Computed values

Formula	Symmetry	Case	Functional	Remark	Result	experiment
SrC$_{2}$ (strontium carbide)	C2/m, no. 12	-	r2SCAN-L	-	calculated lowest direct bandgap 2.830 eV	-
Ag$_{2}$CdSSe$_{3}$Si	Cm, no. 8	(001)-plane biaxial strain: +2%	HSE12	-	calculated lowest direct bandgap 1.825 eV; energy difference ΔE with respect to the unstrained lattice 3.525 meV atom⁻¹; mean in-plane stress σ$_{∥}$ (positive = tensile) 1.117 GPa	-
Li5NBr2	Immm	at 8 GPa	PBEsol+D3(BJ)	-	calculated lowest direct bandgap 3.001 eV	-
GaSiTe$_{3}$	C2/m, no. 12	-	HSE06	-	calculated lowest direct bandgap 0.838 eV	-
Mo3Ge2Si4	C222	on the lattice of Ta3Ge2Si4	r2SCAN	doubtful: the gap is so narrow that the bands may be crossed or inverted	calculated lowest direct bandgap 0.370 eV	-
C$_{2}$GeSi$_{5}$	Pmm2, no. 25	+2.4% strain applied along the [100] axis	HISS	doubtful	calculated lowest direct bandgap 0.578 eV	-
La$_{2}$O$_{3}$ (lanthanum oxide)	R$\bar{3}$, no. 148	-	HSE06	-	calculated lowest direct bandgap 5.228 eV	La2O3 (C-form, Ia-3): optical gap = 5.6 eV (film, onset of strong absorption, UV absorption edge)
Ga$_{6}$InP$_{7}$	R3m, no. 160	-	AM05	-	calculated lowest direct bandgap 1.167 eV	-
zincblende magnesium selenide	F$\bar{4}$3m, no. 216	1 GPa	GLLB-SC	-	calculated lowest direct bandgap 5.112 eV	MgSe (zincblende, F-43m) at ambient pressure: band gap = 4.0 eV
As$_{2}$B$_{3}$Sb	Imm2, no. 44	(010)-plane biaxial strain: +2.4%	HSE06	-	calculated lowest direct bandgap 2.011 eV	-
Ca$_{2}$NH (calcium nitride hydride)	P$\bar{3}$m1, no. 164	-	r2SCAN+D3(BJ)	-	calculated lowest direct bandgap 2.082 eV	-
GaInSb$_{2}$	P$\bar{4}$m2, no. 115	[110]–[001] shear strain: +1.8%	HSE06	-	calculated lowest direct bandgap 0.342 eV	unstrained Ga0.5In0.5Sb (alloy, F-43m): band gap = 0.43 eV